1. tetragonal Ni$_5$GeS$_2$ (space group I4/mmm), Br$_{S}$, 1 out of 8: optPBE-vdW (remark: doubtful) net spin magnetisation per cell 0.002 μB
2. α-Zn$_3$V$_2$O$_8$, Ca$_{V}$, 1 out of 4: DFT (PBEsol) (remark: doubtful: the moment doesn't fit the electron count, so bands are partly filled on this k-mesh) net spin magnetisation per cell 2.5 μB, maximum spin magnetic moment on a single atom 0.661 μB
3. CdHgZnS3 (space group P3m1), neutral F interstitial, 24-atom cell: HSE06 hybrid DFT (remark: doubtful) net spin magnetisation per cell 0.000 μB, maximum spin magnetic moment on a single atom 0.000 μB
4. rhombohedral Na2LiScCl6 (space group R3), neutral Sc antisite on the Na site (site 2 of 2), 40-site supercell: r2SCAN meta-GGA net spin magnetisation per cell 2 μB, maximum spin magnetic moment on a single atom 0.516 μB
5. rhombohedral MnCu$_2$TeO$_6$ (space group R3), Mn$_{Te}^{0}$, supercell of 40 atoms: DFT (PBEsol) (remark: doubtful) net spin magnetisation per cell 7 μB, maximum spin magnetic moment on a single atom 2.502 μB
6. MgTiTa2O8 (space group C2), neutral Ta vacancy (6-fold site), 24-atom cell: DFT-LDA net spin magnetisation per cell 5.001 μB, maximum spin magnetic moment on a single atom 0.882 μB
7. tetragonal VMoO$_5$ (space group P4/n), F$_{O}$ (1-fold site), with 10% fluorine: AK13 net spin magnetisation per cell 3 μB, maximum spin magnetic moment on a single atom 1.922 μB
8. rhombohedral YSc$_2$AlO$_6$ (space group R3), Cu$_{i}^{0}$, supercell of 40 atoms: DFT-LDA net spin magnetisation per cell 1 μB, maximum spin magnetic moment on a single atom 0.171 μB
9. rhombohedral GdTlS$_2$ (space group R$\bar{3}$m), P$_{S}$, with 12.5% phosphorus: HSE06 hybrid DFT (remark: doubtful) net spin magnetisation per cell 27.5 μB, maximum spin magnetic moment on a single atom 6.866 μB
10. monoclinic MgZrNb$_2$O$_8$ (space group P2), vanadium atom occupying a zirconium lattice site, 1 out of 4: DFT (PBEsol) net spin magnetisation per cell 1 μB, maximum spin magnetic moment on a single atom 0.773 μB
11. monoclinic ordered Ge$_{0.6875}$Si$_{0.3125}$ (space group Cm), v$_{Ge}^{0}$ (site 8 of 11), supercell of 48 atoms: r2SCAN+rVV10 (remark: doubtful) net spin magnetisation per cell 0.217 μB, maximum spin magnetic moment on a single atom 0.042 μB
12. monoclinic La$_2$Se$_3$ (space group P2$_1$/m), As$_{Se}$ (4-fold site), 1 out of 24: r2SCAN+rVV10 net spin magnetisation per cell 1 μB, maximum spin magnetic moment on a single atom 0.424 μB
13. Ge2S3Se (space group Cm), P substituting for S (site 2 of 3), 8.33% P: DFT-LDA net spin magnetisation per cell 1 μB, maximum spin magnetic moment on a single atom 0.735 μB
14. tetragonal ordered GaP$_{0.75}$Sb$_{0.25}$ (space group I$\bar{4}$2m), v$_{Sb}^{0}$, supercell of 32 atoms: r2SCAN meta-GGA (remark: doubtful) net spin magnetisation per cell 0.926 μB
15. monoclinic Zn$_3$Ta$_2$O$_8$ (space group C2/c), As$_{Zn}$ (site 1 of 2), 1 out of 6: TASK net spin magnetisation per cell 0.997 μB, maximum spin magnetic moment on a single atom 0.427 μB
16. GdZnAsO (space group P4/nmm), neutral Zn-on-As antisite, 32-atom cell: BEEF-vdW (remark: doubtful) net spin magnetisation per cell 55.89 μB, maximum spin magnetic moment on a single atom 6.736 μB
17. Ca6TiO8 (space group Fm-3m), N substituting for O (5-fold site), 12.5% N: vdW-DF-C09 net spin magnetisation per cell 1 μB
18. monoclinic ordered In$_{0.875}$Al$_{0.125}$P$_{0.5}$As$_{0.5}$ (space group Pm), v$_{In}^{0}$ (site 7 of 7), supercell of 32 atoms: DFT (PBEsol) (remark: doubtful) net spin magnetisation per cell 0.138 μB, maximum spin magnetic moment on a single atom 0.060 μB
19. orthorhombic V$_2$O$_5$ (space group Pmmn), Mg$_{V}$, 1 out of 8: DFT (PBEsol) (remark: doubtful: the cell's symmetry or starting geometry may have kept it from a lower structure) net spin magnetisation per cell 3 μB, maximum spin magnetic moment on a single atom 1.694 μB
20. monoclinic As$_2$Te$_3$, Nb$_{As}$ (3-fold site), 1 out of 12: r2SCAN+D3(BJ) (remark: doubtful: the moment doesn't fit the electron count, so bands are partly filled on this k-mesh) net spin magnetisation per cell 0.758 μB, maximum spin magnetic moment on a single atom 0.631 μB
21. trigonal NbMoSeTe$_3$ (space group P3m1), Ta$_{Nb}$, 1 out of 4: HSE06 hybrid DFT net spin magnetisation per cell 3.767 μB, maximum spin magnetic moment on a single atom 0.695 μB
22. RbScTl2I6 (space group R3), Pb substituting for Tl (site 1 of 2), 1 in 6: DFT (PBEsol) (remark: doubtful) net spin magnetisation per cell 1 μB
23. tetragonal Cs$_3$MnI$_5$ (space group I4/mcm), I$_{i}^{0}$, supercell of 36 atoms: DFT (PBEsol) net spin magnetisation per cell 19 μB, maximum spin magnetic moment on a single atom 4.301 μB
24. orthorhombic MgAg$_2$GaF$_7$ (space group Imma), O$_{F}$ (next to 1 Ga), 1 out of 28: DFT-LDA net spin magnetisation per cell 1 μB, maximum spin magnetic moment on a single atom 0.370 μB